Calculations on a surface O atom (bonded to 2 Si, and to Hf of the adsorbate; 1.5 Å below the adsorbate-free surface's top heavy atom; one of 2 alike) beside intact adsorbed HfCl4 on amorphous SiO2 with 4.1 Si-CH3 per nm² (coverage 0.69 per nm²) with r2SCAN ΔSCF on r2SCAN+rVV10 geometries (remark: its lab check passed, but had no case like this; one small patch, and a learned potential made the glass; at best metastable, as a reacted form is lower) yield a core-level O 1s binding energy (from the vacuum level of the adsorbate-free surface, calibrated to one measured line) of 537.83 eV, a core-level O 1s binding-energy shift (relative to the substrate's own line) of 0.49 eV, an initial-state part of the O 1s shift (relative to the substrate's own line) of 0.63 eV and a final-state (screening) part of the O 1s shift (relative to the substrate's own line) of -0.14 eV.